Au4Ag5InSn2 (#156), neutral v_Au defect (site 1 of 4), supercell size: 48 atoms | vdW-DF-cx | density of states within about 0.4 eV of the Fermi energy 0.310 states/eV per atom
TaRu2Pt (#123), neutral C_i defect, supercell size: 32 atoms | DFT-r2SCAN | density of states within about 0.4 eV of the Fermi energy 0.522 states/eV per atom
Mn2FeGa (#123) | mBEEF | density of states within about 0.4 eV of the Fermi energy 0.705 states/eV per atom | electron spin polarization in an energy window around EF 22.54 % | maximum spin magnetic moment on a single atom 2.875 μB
Fe3Co4NiB4 (#35), neutral Ni_Fe defect (next to 4 B, 8 Co, 2 Fe and 1 Ni), supercell size: 36 atoms | DFT-r2SCAN | density of states within about 0.4 eV of the Fermi energy 0.547 states/eV per atom | electron spin polarization in an energy window around EF -52.35 % | cell spin magnetic moment 36.09 μB | maximum spin magnetic moment on a single atom 2.600 μB
NbWV2O8 (#8), F_O defect (site 4 of 8), substituted fraction x = 1/24 | DFT-PBEsol | density of states within about 0.4 eV of the Fermi energy 0.441 states/eV per atom | electron spin polarization in an energy window around EF 59.24 % | cell spin magnetic moment 14.43 μB | maximum spin magnetic moment on a single atom 1.566 μB
A15 Mo3Ge (Pm-3n) | TASK | density of states within about 0.4 eV of the Fermi energy 0.460 states/eV per atom
Sc8C3O (R-3m), Mo substituting for Sc (next to 3 C), 1 in 16 | vdW-DF | density of states within about 0.4 eV of the Fermi energy 0.694 states/eV per atom
Ti6PdIn (#200), Co_Pd defect, substituted fraction x = 1/4 | rVV10 | density of states within about 0.4 eV of the Fermi energy 1.405 states/eV per atom
Pd2AgCu5 (#139), neutral v_Pd defect, supercell size: 32 atoms | DFT-r2SCAN | density of states within about 0.4 eV of the Fermi energy 0.311 states/eV per atom
MnWN2 (P63/mmc), neutral N vacancy, 32-atom cell | DFT-HSE06 | density of states within about 0.4 eV of the Fermi energy 0.206 states/eV per atom | electron spin polarization in an energy window around EF 33.48 % | maximum spin magnetic moment on a single atom 4.059 μB
LaPd3In2 (P63/mmc), Cd substituting for In, 6.25% Cd | DFT-r2SCAN | density of states within about 0.4 eV of the Fermi energy 0.486 states/eV per atom
YAuAl (#62), Ga_Au defect, substituted fraction x = 1/8 | DFT-HSE06 | density of states within about 0.4 eV of the Fermi energy 0.377 states/eV per atom
YAlGe (I4/mmm), La substituting for Y, 1 in 10 | rev-vdW-DF2 | density of states within about 0.4 eV of the Fermi energy 0.438 states/eV per atom
Ba3Ag2 (#148), Li_Ag defect, substituted fraction x = 1/12 | DFT-r2SCAN | density of states within about 0.4 eV of the Fermi energy 1.010 states/eV per atom
Ru5Ni3 (#12) | DFT-PBEsol | density of states within about 0.4 eV of the Fermi energy 1.277 states/eV per atom
Sc2CS (#194), Sb_S defect, substituted fraction x = 1/8 | DFT-PBEsol | density of states within about 0.4 eV of the Fermi energy 0.156 states/eV per atom
Sr3BiS4 (#139) | r2SCAN+SOC | density of states within about 0.4 eV of the Fermi energy 0.140 states/eV per atom
Ti6TaSiC4 (#187), neutral v_Ta defect, supercell size: 48 atoms | MS-PBEl | density of states within about 0.4 eV of the Fermi energy 0.397 states/eV per atom
Y4RuPt3 (#123) | rMS-RPBEl | density of states within about 0.4 eV of the Fermi energy 0.432 states/eV per atom
Lu5Ge3O (#193), neutral v_Ge defect, supercell size: 36 atoms | AM05 | density of states within about 0.4 eV of the Fermi energy 0.451 states/eV per atom
Y5Pd2Ag (Fmmm), neutral Ag vacancy, 32-atom cell | HISS | density of states within about 0.4 eV of the Fermi energy 0.793 states/eV per atom
MgZrAuIn (F-43m) | DFT-PBEsol (remark: doubtful: the average over energy may be far from the value at the Fermi level itself, and can even change the other way) | density of states within about 0.4 eV of the Fermi energy 0.666 states/eV per atom
Ca3Pt4Zn7 (#2), Mg_Zn defect (next to 3 Pt and 5 Zn), substituted fraction x = 1/14 | DFT-HSE06 | density of states within about 0.4 eV of the Fermi energy 0.322 states/eV per atom
Sc3Cu4Sn2 (P31m), neutral Sn-on-Sc antisite, 27-atom cell | DFT-r2SCAN | density of states within about 0.4 eV of the Fermi energy 0.502 states/eV per atom
NbWGe2Si2 (#99), neutral v_Si defect (next to 1 Ge, 1 Nb, 4 Si and 4 W), supercell size: 24 atoms | DFT-PBEsol | density of states within about 0.4 eV of the Fermi energy 0.392 states/eV per atom
Ca2Pt3Cu (#166), neutral Ca_Pt defect, supercell size: 24 atoms | DFT-HSE06 | density of states within about 0.4 eV of the Fermi energy 0.309 states/eV per atom
SrMgAl3 (I-4m2), neutral Al interstitial, 45-atom cell | optB88-vdW | density of states within about 0.4 eV of the Fermi energy 0.302 states/eV per atom
MgAgSb (I-4c2), Te substituting for Sb, 1 in 8 | DFT (LDA) | density of states within about 0.4 eV of the Fermi energy 0.159 states/eV per atom
CaMn4Al8 (#71) | DFT-PBEsol (remark: not the ground state; doubtful: it relaxed to a cell whose proportions differ from the given one's by over 8%) | density of states within about 0.4 eV of the Fermi energy 0.747 states/eV per atom
Ca2PtAuN (#123) | DFT-HSE06 | density of states within about 0.4 eV of the Fermi energy 0.374 states/eV per atom
Hf6FeSe2 (#157), P_Se defect, substituted fraction x = 1/6 | DFT-HSE06 | density of states within about 0.4 eV of the Fermi energy 0.404 states/eV per atom
Au3Cu5 (Cmmm), neutral Cu-on-Au antisite (next to 4 Au and 8 Cu), 32-atom cell | HSE12 | density of states within about 0.4 eV of the Fermi energy 0.197 states/eV per atom